Computed values

We ran LDA on a parallel bilayer of InSe in AbbA BccB stacking (sites lettered from the bottom, anions in capitals, doped by two symmetric gates, carriers at 300 K, atoms held fixed) (remark: not checked against measurements; rough if the carriers fill a light pocket) and found that its Fermi level position with respect to the VBM for 3×10¹³ holes/cm² is 22 meV, its Fermi level position with respect to the VBM for 1×10¹³ holes/cm² is 55 meV, its Fermi level position with respect to the VBM for 0.3×10¹³ holes/cm² is 88 meV, its Fermi energy measured from the conduction band edge at a sheet electron density of 0.3×10¹³ cm⁻² is 64 meV, its Fermi energy measured from the conduction band edge at a sheet electron density of 1×10¹³ cm⁻² is 145 meV and its Fermi energy measured from the conduction band edge at a sheet electron density of 3×10¹³ cm⁻² is 406 meV.